First-principles data

A surface Ta atom (bonded to 3 N, and to 2 O of the adsorbate; 0.2 Å above the adsorbate-free surface's top heavy atom) beside reacted O3 (split into 3 × O (on Ta)) on adsorbate-free cubic-phase TaN(100) with structural distortion (surface concentration Γ = 0.65 nm⁻²) was studied in r²SCAN+rVV10 (remark: the thin slab distorts; the surface is metastable, as it has a lower form; other products may be lower), where its shortest bond length Ta-N equals 1.98 Å, its longest bond length Ta-N equals 2.38 Å, its shortest bond length Ta-O (to the adsorbate) equals 1.97 Å and its longest bond length Ta-O (to the adsorbate) equals 1.98 Å.

the dissociative attachment of a free electron to GeFBr<sub>3</sub> (gas phase, products GeBr<sub>3</sub>⁻ and F) was studied in B2GP-PLYP-D3(BJ)//ωB97X-D3(BJ) (remark: not checked against measurements), where its thermochemical threshold energy at 0 K equals 1.13 eV.

defect complex of an oxygen vacancy and an added hydrogen atom near the a-HfO<sub>2</sub>/a-InGaZn<sub>4</sub>O<sub>7</sub> heterointerface (1.0 Å into the a-HfO<sub>2</sub> from interface 1) was studied in HISS (remark: one site in one model; includes a wider rearrangement of the stack; not checked against measurements), where its binding energy (positive if bound) relative to a free H atom (charge +1 before and after) equals 4.83 eV.

Within ωB97M-V//ωB97X-D3(BJ), gaseous CI3 (name: triiodomethyl radical) (remark: not checked against measurements) is found to have a vertical ionization energy of 7.54 eV, a vertical electron affinity of 1.39 eV, an adiabatic electron affinity of 2.38 eV and an anion vertical detachment energy of 3.14 eV.

the gas-phase reaction [B(vinyl)3]2 → 2 B(vinyl)3 was studied in ωB97M-V//PBE0-D3(BJ) (remark: not checked against measurements; the dimer is a loose pair), where its dissociation enthalpy at 298 K equals 18.5 kJ/mol, its Gibbs energy of reaction at 298 K and 1 bar equals -26 kJ/mol, its Gibbs energy of reaction at 500 K and 1 bar equals -59 kJ/mol and its Gibbs energy of reaction at 700 K and 1 bar equals -92 kJ/mol.

the P21/c monoclinic phase of Hf<sub>0.5</sub>Zr<sub>0.5</sub>O<sub>2</sub> with La dopants on 12.5% of cation sites and Ta co-dopants on 12.5% (relaxed lattice parameters and positions (zero stress), one Hf<sub>12</sub>Zr<sub>12</sub>La<sub>4</sub>Ta<sub>4</sub>O<sub>64</sub> SQS, no configurational averaging) was studied in HSE06 on r²SCAN+rVV10 geometries (remark: not checked against measurements; the polar phase is strongly distorted), where its highest filled level relative to the polar Pca21 phase's (aligned at the anions) equals 0.15 eV and its lowest empty level relative to the polar Pca21 phase's (aligned at the anions) equals -0.28 eV.

Within HSE06+D3(BJ), V_O near the interface of amorphous HfO<sub>2</sub> deposited on monolayer WSe<sub>2</sub> (2.0 Å into the a-HfO<sub>2</sub> from interface 1) (remark: one site in one model; shallow levels aren't counted; the defect moves or rebonds away from this site; includes a wider rearrangement of the stack; a lower structure may be missing) is found to have a stable charge across the gap of monolayer WSe2 of 2 e.

the reaction MoO2(acac)* → MoO(acac)* + O* on Mo(321) (acac: acetylacetonate) was studied in harmonic transition-state theory on r²SCAN+rVV10//rev-vdW-DF2 (remark: the same calculation in rev-vdW-DF2 missed its lab check on barriers), where its log10 of the forward rate constant in s⁻¹ (200 °C) equals 9.6, its log10 of the forward rate constant in s⁻¹ (300 °C) equals 10.2, its log10 of the forward rate constant in s⁻¹ (400 °C) equals 10.6 and its log10 of the backward rate constant in s⁻¹ (300 °C, per site at unit coverages) equals 1.9.

Within vdW-DF2, iPrOH adsorbed on bare Co(0001) (molecular adsorbate, areal density 1.19 nm⁻²) is found to have a shortest bond from adsorbate O to surface Co of 2.30 Å.

The band of the antisymmetric deformation of CH3 bonded to Si (18 modes per cell) on SiO<sub>2</sub> (amorphous, surface OSiMe3: 2.1 nm⁻², surface OH: 2.1 nm⁻²) (supercell cross-section 1.5 nm²) was studied in DFT-PBEsol (remark: such values missed their lab check in r2SCAN+rVV10; one small patch, and a learned potential made the glass), where its harmonic wavenumber (intensity-weighted mean) equals 1384 cm-1.

SiF2I2 adsorbed on Si-terminated tetragonal WSi2(112) was studied in optB88-vdW//rev-vdW-DF2 (remark: the same calculation in rev-vdW-DF2 missed its lab check on binding energies), where its harmonic free energy of adsorption at 10 Pa (200 °C) equals 0.65 eV, its harmonic free energy of adsorption at 10 Pa (300 °C) equals 0.91 eV and its harmonic free energy of adsorption at 10 Pa (400 °C) equals 1.17 eV.

Ti on Hf's site next to interstitial H in monoclinic HfO2 (space group P21/c) (charge +1, atom: Hf with 7 O at 2.06 to 2.21 Å and 1 H at 2.46 Å, 2.5 Å from the defect) was studied in HSE06 ΔSCF on r²SCAN geometries (remark: such values missed their lab check, which had only other elements; the frozen core may make Hf's shifts 10 to 20% too large), where its core-level Hf 4f binding-energy shift (relative to the perfect crystal) equals 0.43 eV.

Y<sub>5</sub>Si<sub>3</sub>C (space group P6<sub>3</sub>/mcm, No. 193) was studied in DFT-r2SCAN, where its lattice constant a equals 8.449 Å and its lattice constant c equals 6.472 Å.

the reaction CH3NH2* → CH2NH2* + H* on Al-terminated Al3Ti(110) was studied in RPBE//rev-vdW-DF2 (remark: not checked against measurements), where its reaction energy (each species adsorbed separately) equals 0.57 eV.

Ti on Ga's site in zinc-blende GaAs (space group F-43m) (net spin 0 μB at charge +1 and 1 μB at charge 0) was studied in DFT-r2SCAN (remark: such values missed their lab check), where its relaxation energy (charge +1, from the geometry of charge 0) equals 0.10 eV, its Huang Rhys factor (charge +1, from the geometry of charge 0) equals 4.6, its effective phonon energy (charge +1, along the +1/0 configuration coordinate) equals 20 meV, its relaxation energy (charge 0, from the geometry of charge +1) equals 0.10 eV, its Huang Rhys factor (charge 0, from the geometry of charge +1) equals 4.5 and its effective phonon energy (charge 0, along the +1/0 configuration coordinate) equals 21 meV.

The ligand transfer O* + SOCl2 → O-SOCl* + Cl*, which hands Cl to a top Y atom (originally bonded to 5 O) on bare bixbyite Y2O3(111) (1.94 nm² cell) was studied in r²SCAN+rVV10, where its zero-point correction to the activation barrier (from the adsorbed state) equals 0.00 eV, its zero-point correction to the transition-state energy (relative to the separated reactants) equals 0.02 eV, its zero-point correction to the adsorption energy before reaction equals 0.02 eV and its zero-point correction to the reaction energy (from the separated reactants to the product) equals 0.05 eV.

Within optB88-vdW//rev-vdW-DF2, loss of one H atom from adsorbed (CH<sub>3</sub>)<sub>3</sub>CNH to the surface, forming (CH<sub>3</sub>)<sub>3</sub>CN* and H*, on Si-terminated Mo<sub>3</sub>Si(110) (remark: not checked against measurements) is found to have a reaction energy (each species adsorbed separately) of 0.22 eV.

gaseous WF6(NHMe2) (name: (dimethylamine)hexafluorotungsten) was studied in binary-encounter-Bethe (BEB) theory on Hartree-Fock orbitals with an ωB97M-V threshold (remark: not checked against measurements; Hartree-Fock's electronic state may differ from DFT's), where its peak total electron-impact ionization cross section equals 15.6 Å² and its electron energy at the peak of the ionization cross section equals 110 eV.

A Zn dopant on a Ti site (Zn<sub>Ti</sub>) in rutile (TiO<sub>2</sub>) (charge 0, atom: Zn with 5 O at 1.97 to 2.04 Å, part of the defect) was studied in DFT-r2SCAN, where its Bader charge of Zn (ground state) equals 1.42 e.

the gas-phase reaction Al(CH3CH(CH2)CH3)2(CH2CHCH2) → Al(CH3CH(CH2)CH3)(CH2CHCH2)(CH3) + CH3CHCH2 was studied in transition-state theory on CCSD(T)//PBE0-D3(BJ) with Lindemann falloff (remark: the same calculation in ωB97M-V missed its lab check on main-group rates; a bond opens before this saddle, over an unknown barrier), where its log10 of an upper bound on the rate constant in s⁻¹ (300 °C, in 100 Pa of N2) equals -0.7.

Within r²SCAN+rVV10, antipolar o-ZrO<sub>2</sub> (Pbca) with 3.12% Sr cation substitution compensated by 1.56% vacancies on the O sublattice (+2% biaxial strain relative to the polar phase's (001) plane, lowest-energy orientation for this phase, one Zr<sub>31</sub>SrO<sub>63</sub> SQS cell) is found to have a volume per cation site of 34.57 Å³ and a mean in-plane stress (positive if tensile) of 5.9 GPa.

Within RPBE//rev-vdW-DF2, the reaction Ni(dmap)* → Ni* + dmap* on Al/Ni-terminated NiAl(110) (dmap: 1-dimethylamino-2-propoxide) (remark: this method puts whole depositions too far uphill) is found to have a reaction energy (each species adsorbed separately) of 0.75 eV.

the boron atom adsorbed on the Al/Sc termination of Al<sub>3</sub>Sc(111) (B areal density 1.1 nm⁻², minimum-energy site) was studied in rev-vdW-DF2, where its vibrational frequency of B in the fixed host (lowest of three modes) equals 266 cm⁻¹, its vibrational frequency of B in the fixed host (middle of three modes) equals 529 cm⁻¹ and its vibrational frequency of B in the fixed host (highest of three modes) equals 541 cm⁻¹.

Within r²SCAN+rVV10, one K atom on suspended single-layer 1H-WS<sub>2</sub> with a vacancy cluster of one W plus three nearest-neighbour S atoms, cut from the top face (at its adsorption site for approach from above) (remark: this method missed its lab check) is found to have a height above the sheet's mid-plane of 3.09 Å.

Within harmonic transition-state theory on rev-vdW-DF2, the reaction cyclo[C(CHC)CCCHCH]* → CCHCHC(C)CHC* on Ru(0001) (remark: this method missed its lab check on barriers) is found to have a log10 of the forward rate constant in s⁻¹ (200 °C) of 9.7, a log10 of the forward rate constant in s⁻¹ (300 °C) of 10.5, a log10 of the forward rate constant in s⁻¹ (400 °C) of 11.1 and a log10 of the backward rate constant in s⁻¹ (300 °C) of 2.2.

Within r²SCAN+rVV10, the reaction NH2* + aniline → NHPh* + NH3 (surface group's replacement) on amorphous Si2N2O with 1.7 NH2, 3.4 OH and 3.4 NH per nm² (slab area 1.18 nm² per cell) (remark: one patch of a glass that a learned potential made) is found to have a zero-point correction to the activation barrier (from the adsorbed state) of -0.07 eV, a zero-point correction to the transition-state energy (relative to the separated reactants) of -0.06 eV and a zero-point correction to the adsorption energy before reaction of 0.01 eV.

the gas-phase dissociative ionization e⁻ + MeOH → CH2OH⁺ + H + 2 e⁻ (parent molecule: methanol) was studied in ωB97M-V//ωB97X-D3(BJ), where its thermochemical threshold energy at 0 K equals 11.52 eV.

a stack of monoclinic HfO2(010) between Mo(110) electrodes with 5.6 more O per nm² (interface 1) was studied in DFT-PBEsol (remark: one small model of the interface; the same calculation in HSE06 failed its lab check), where its electron barrier from the Fermi level to the oxide's CBM equals 1.06 eV.

Within DFT-r2SCAN, oxygen interstitial (O_i) in a-In-Ga-Zn-O with In:Ga:Zn = 4:1:1 (at a site where it rests at charge 0 as a peroxide ion, with O bonded to Ga at 1.89 Å, In at 2.26 Å, and O bonded to Zn at 1.98 Å, In at 2.21 Å, Ga at 2.21 Å, Fermi level at the conduction band minimum, against ½O2) (remark: a learned potential made the glass; not checked against measurements, and a related check on crystals missed; one site in one model) is found to have a formation energy (charge 0) of 1.07 eV.

Within r²SCAN+rVV10, a free-standing (001) slab of polar orthorhombic (Pca21) Hf<sub>0.5</sub>Zr<sub>0.5</sub>O<sub>2</sub> with 6 cation layers (polarization along c, alternating Hf and Zr planes, 1×2 supercell, 1 O²⁻ moved from the negative to the positive surface per 53 Å² cell) (remark: not checked against measurements; it may have no barrier to the lower form; only metastable) is found to have a mean bond length of O bound to 2 cations (at the polarization's positive face) of 1.98 Å, a mean Bader charge of O bound to 2 cations (at the polarization's positive face) of -1.27 e, a mean bond length of O bound to 4 cations (at the polarization's positive face) of 2.24 Å and a mean Bader charge of O bound to 4 cations (at the polarization's positive face) of -1.38 e.

The reaction Mo(CO)5* + H2 → Mo(CO)4(H2)* + CO on Cu2O(100) with 5.6 bridging OH per nm² (a model of copper's native oxide), carrying the product of Mo(CO)6 → Mo(CO)5* + CO (1.43 nm² cell, gas at 10 Pa) was studied in transition-state theory on r²SCAN+rVV10 (remark: not checked against measurements; a lower path may exist; the ligand could probably leave far faster unaided), where its log10 of the prefactor of the reaction from the adsorbed state in s⁻¹ (250 °C) equals 13.0 and its log10 of the rate constant of the reaction from the adsorbed state in s⁻¹ (250 °C) equals 1.8.

An O atom (bonded to 1 In, 2 Ga and 1 Zn; 3.19 Å from the defect) at an O vacancy holding one H (charge -1; as H on metal; the missing O was bonded to 1 Ga and 3 Zn; nearest metals Zn at 2.0 Å, Ga at 2.2 Å, Zn at 2.5 Å, Zn at 2.5 Å and Zn at 2.7 Å) in amorphous InGaZnO4 of low density (5.53 g/cm³) was studied in DFT-r2SCAN (remark: such values missed their lab check; a learned potential made the glass; it may ionize in a larger cell; metals trap two of the electrons, and in HSE06 such forms are almost never as stable as charge +1), where its quadrupole coupling C_Q of ¹⁷O equals -2.11 MHz and its field-gradient asymmetry η equals 0.81.